DFT results

Zn2SnGeP4 (space group Pm) | DFT-r2SCAN | unit-cell parameter a: 6.781 Å | lattice parameter b: 3.931 Å | c lattice constant: 6.792 Å | ρ: 4.340 g/cm³ | mean nearest-neighbour distance: 2.351 Å | mean interatomic distance between tin and its 4 nearest neighbouring atoms: 2.526 Å
2H-WSe2, substitutional Ir impurity at the W site (Ir_W), 1 of 8 replaced | r2SCAN+D3(BJ) | unit-cell parameter a: 3.301 Å | c lattice constant: 13.05 Å | mean dopant–neighbour distance over the 6 closest atoms: 2.565 Å | volumetric strain based on volume per atom: 0.543 %
In3Ga2Sb5 (space group I-4m2) | MACE-MPA-0 (machine-learned potential) (remark: without LO-TO splitting) | highest optical phonon frequency at Γ: 190 cm⁻¹
LiNbFeSn (space group F-43m), neutral antisite Nb on the Fe sublattice (Nb_Fe), 32-atom host supercell | DFT-PBEsol (remark: doubtful) | total spin magnetic moment of the cell: 0.378 μB | maximum atom-resolved spin moment: 0.064 μB
GaAl4AsSb4 (space group R3m), (11-20) surface, 4.3 Å film | HISS | computed band gap Eg: 2.3 eV
Sc4Ga2CN (space group P-3m1), neutral antisite Ga on the Sc sublattice (Ga_Sc) (next to 3 N), relative to the pure elements, supercell of 32 atoms | DFT-HSE06 (remark: doubtful: it includes the strain energy of another functional's geometry) | E_form: 2.6 eV
GeSi3(001) surface (space group Pmmn), H-passivated thin film, t = 16.4 Å | DFT-HSE06 (remark: doubtful: the cell's symmetry or starting geometry may have kept it from a lower structure) | surface formation energy with respect to the bulk and H2 molecules: 0.572 J/m^2
L12 Fe3Ge, substitutional Sn impurity at the Fe site (Sn_Fe), 16.7% Sn doping | DFT-PBEsol | DOS near EF (about ±0.4 eV): 0.819 states/eV per atom | electron spin polarization in an energy window around EF: 20.31 % | total spin magnetic moment of the cell: 4.003 μB | maximum atom-resolved spin moment: 2.640 μB
GeSi5 (space group P2/c), neutral antisite Ge on the Si sublattice (Ge_Si) (site 1 of 3), 48-atom host supercell | BEEF-vdW | computed widest DOS gap near the Fermi level EF: 0.693 eV | computed energy of the lowest unoccupied state relative to the highest occupied state: 0.693 eV
Ti5Si3 (space group P6_3/mcm), substitutional Cr impurity at the Ti site (Cr_Ti) (15-fold site), 1 of 20 replaced | DFT-HSE06 | DOS near EF (about ±0.4 eV): 0.399 states/eV per atom | electron spin polarization in an energy window around EF: 4.66 % | maximum atom-resolved spin moment: 3.317 μB
Y5Sc3As4P4 (space group C2/m) | N12-SX | V/N: 22 Å^3/atom
RuRh2Pt6 (space group C2/m), neutral Pt vacancy (V_Pt) (next to 6 Pt, 5 Rh and 1 Ru), relative to the pure elements, supercell of 36 atoms | r2SCAN+D3(BJ)-ATM+SOC (remark: doubtful: it includes the strain energy of another functional's geometry) | E_form: 1.3 eV
Mg2Cd3ZnTe6 (space group Cm), neutral Zn-on-Mg antisite (site 2 of 2), 36-atom cell, from the pure elements | optB86b-vdW (remark: doubtful: it includes the strain energy of another functional's geometry) | E_form: 1.0 eV
Sc4Pt2AgZn (space group R-3m) | DFT-PBEsol | minimum optical phonon frequency ω_min at the Γ point (imaginary modes negative): 56.24 cm⁻¹
BPSe4(100) surface (space group I-4), 8.4 Å thick | TM | electron affinity χ: 5.2 eV
Pb7SnSe8 (space group P-1), neutral Pb vacancy (V_Pb) (site 2 of 4), relative to the pure elements, supercell of 32 atoms | DFT-r2SCAN | E_form: 1.6 eV